{"formula": "LuP3O9", "sg": "Cc", "xc": "r²SCAN", "stiffness matrix element C44 [GPa]": 35.5, "stiffness matrix element C55 [GPa]": 29.9, "stiffness matrix element C66 [GPa]": 41.8, "stiffness matrix element C15 [GPa]": -17.9, "stiffness matrix element C25 [GPa]": -3.4, "stiffness matrix element C35 [GPa]": -3.4}
{"formula": "C2H8ClN5O", "sg": "#2", "xc": "r²SCAN+rVV10", "stiffness matrix element C45 [GPa]": 0.9, "stiffness matrix element C46 [GPa]": 0.3, "stiffness matrix element C56 [GPa]": 1.4}
{"formula": "C6H7N2NaO6", "sg": "P-1", "xc": "r²SCAN+rVV10", "stiffness matrix element C45 [GPa]": 0.0, "stiffness matrix element C46 [GPa]": 1.1, "stiffness matrix element C56 [GPa]": -2.3}
{"formula": "SrGeOS2", "sg": "#19", "xc": "r²SCAN", "stiffness matrix element C11 [GPa]": 41.9, "stiffness matrix element C12 [GPa]": 21.2, "stiffness matrix element C13 [GPa]": 17.3, "stiffness matrix element C22 [GPa]": 78.9, "stiffness matrix element C23 [GPa]": 22.0, "stiffness matrix element C33 [GPa]": 45.7}
{"formula": "KHg2InS4", "sg": "#23", "xc": "r²SCAN+rVV10", "stiffness matrix element C11 [GPa]": 85.6, "stiffness matrix element C12 [GPa]": 23.7, "stiffness matrix element C13 [GPa]": 18.1, "stiffness matrix element C22 [GPa]": 36.3, "stiffness matrix element C23 [GPa]": 16.2, "stiffness matrix element C33 [GPa]": 26.4}
{"formula": "Ca3Al2Si2", "sg": "#71", "xc": "r²SCAN", "stiffness matrix element C11 [GPa]": 139, "stiffness matrix element C12 [GPa]": 20.2, "stiffness matrix element C13 [GPa]": 28.3, "stiffness matrix element C22 [GPa]": 82.0, "stiffness matrix element C23 [GPa]": 24.9, "stiffness matrix element C33 [GPa]": 119}
{"formula": "La8SbP3Te4", "sg": "R-3m", "xc": "r²SCAN+rVV10", "stiffness matrix element C11 [GPa]": 112, "stiffness matrix element C12 [GPa]": 33.8, "stiffness matrix element C13 [GPa]": 50.4, "stiffness matrix element C33 [GPa]": 96.4, "stiffness matrix element C44 [GPa]": 53.1, "stiffness matrix element C14 [GPa]": -22.3}
{"formula": "K4PbO4", "sg": "#2", "xc": "r²SCAN", "stiffness matrix element C24 [GPa]": 1.0, "stiffness matrix element C25 [GPa]": 4.9, "stiffness matrix element C26 [GPa]": 0.4, "stiffness matrix element C34 [GPa]": -5.2, "stiffness matrix element C35 [GPa]": 4.2, "stiffness matrix element C36 [GPa]": 0.8}
{"formula": "Ag2ZrSe3", "sg": "P1", "xc": "r²SCAN", "stiffness matrix element C11 [GPa]": 72.2, "stiffness matrix element C12 [GPa]": 36.9, "stiffness matrix element C13 [GPa]": 27.8, "stiffness matrix element C22 [GPa]": 84.1, "stiffness matrix element C23 [GPa]": 30.0, "stiffness matrix element C33 [GPa]": 73.3}
{"formula": "tricalcium tungstate (Ca3WO6)", "sg": "#148", "xc": "r²SCAN", "stiffness matrix element C15 [GPa]": 8.8}
{"formula": "InGa3O6", "sg": "#8", "xc": "r²SCAN", "stiffness matrix element C46 [GPa]": 10.5}
{"formula": "Cu2SiTe3", "sg": "#9", "xc": "r²SCAN+rVV10", "stiffness matrix element C44 [GPa]": 24.4, "stiffness matrix element C55 [GPa]": 23.8, "stiffness matrix element C66 [GPa]": 32.9, "stiffness matrix element C15 [GPa]": 9.7, "stiffness matrix element C25 [GPa]": -9.6, "stiffness matrix element C35 [GPa]": 0.2}
{"formula": "C12H12BN8O4PbRe", "sg": "P-1", "xc": "r²SCAN+rVV10", "stiffness matrix element C45 [GPa]": 1.0, "stiffness matrix element C46 [GPa]": 1.6, "stiffness matrix element C56 [GPa]": -1.3}
{"formula": "Ca122 (CaFe2As2)", "sg": "#139", "xc": "r²SCAN", "stiffness matrix element C11 [GPa]": 124, "stiffness matrix element C12 [GPa]": 41.1, "stiffness matrix element C13 [GPa]": 39.7, "stiffness matrix element C33 [GPa]": 79.8, "stiffness matrix element C44 [GPa]": 11.4, "stiffness matrix element C66 [GPa]": 45.5}
{"formula": "Dy3Zn11", "sg": "#71", "xc": "r²SCAN", "stiffness matrix element C44 [GPa]": 57.2, "stiffness matrix element C55 [GPa]": 39.9, "stiffness matrix element C66 [GPa]": 58.4}
{"formula": "Mg2TaMoO6", "sg": "R3", "xc": "r²SCAN+U", "stiffness matrix element C15 [GPa]": -18.4}
{"formula": "MnFeNi4", "sg": "#12", "xc": "r²SCAN", "stiffness matrix element C11 [GPa]": 283, "stiffness matrix element C12 [GPa]": 177, "stiffness matrix element C13 [GPa]": 92.2, "stiffness matrix element C22 [GPa]": 238, "stiffness matrix element C23 [GPa]": 168, "stiffness matrix element C33 [GPa]": 269}
{"formula": "PbTe", "sg": "P63/mmc", "xc": "r²SCAN+rVV10", "stiffness matrix element C11 [GPa]": 58.3, "stiffness matrix element C12 [GPa]": 30.2, "stiffness matrix element C13 [GPa]": 35.6, "stiffness matrix element C33 [GPa]": 79.2, "stiffness matrix element C44 [GPa]": 38.7}
{"formula": "Zr5VAu2", "sg": "#115", "xc": "r²SCAN", "stiffness matrix element C11 [GPa]": 234, "stiffness matrix element C12 [GPa]": 84.0, "stiffness matrix element C13 [GPa]": 65.8, "stiffness matrix element C33 [GPa]": 233, "stiffness matrix element C44 [GPa]": 50.9, "stiffness matrix element C66 [GPa]": 52.6}
{"formula": "Co3Ge2", "sg": "#166", "xc": "r²SCAN", "stiffness matrix element C11 [GPa]": 293, "stiffness matrix element C12 [GPa]": 109, "stiffness matrix element C13 [GPa]": 85.9, "stiffness matrix element C33 [GPa]": 238, "stiffness matrix element C44 [GPa]": 74.3, "stiffness matrix element C14 [GPa]": -11.3}
{"formula": "C18H32CuN2O8P2", "sg": "#2", "xc": "r²SCAN+rVV10", "stiffness matrix element C44 [GPa]": 7.7, "stiffness matrix element C55 [GPa]": 21.9, "stiffness matrix element C66 [GPa]": 8.2, "stiffness matrix element C14 [GPa]": 1.1, "stiffness matrix element C15 [GPa]": -12.4, "stiffness matrix element C16 [GPa]": -1.6}
{"formula": "BaYS2F", "sg": "#123", "xc": "r²SCAN+rVV10", "stiffness matrix element C11 [GPa]": 148, "stiffness matrix element C12 [GPa]": 33.4, "stiffness matrix element C13 [GPa]": 21.1, "stiffness matrix element C33 [GPa]": 176, "stiffness matrix element C44 [GPa]": 24.2, "stiffness matrix element C66 [GPa]": 35.7}
{"formula": "Ta4CrSi3", "sg": "#140", "xc": "r²SCAN", "stiffness matrix element C11 [GPa]": 382, "stiffness matrix element C12 [GPa]": 142, "stiffness matrix element C13 [GPa]": 105, "stiffness matrix element C33 [GPa]": 389, "stiffness matrix element C44 [GPa]": 93.5, "stiffness matrix element C66 [GPa]": 152}
{"formula": "La3AgZn2", "sg": "#123", "xc": "r²SCAN", "stiffness matrix element C11 [GPa]": 70.6, "stiffness matrix element C12 [GPa]": 44.7, "stiffness matrix element C13 [GPa]": 40.2, "stiffness matrix element C33 [GPa]": 66.6, "stiffness matrix element C44 [GPa]": 30.1, "stiffness matrix element C66 [GPa]": 32.8}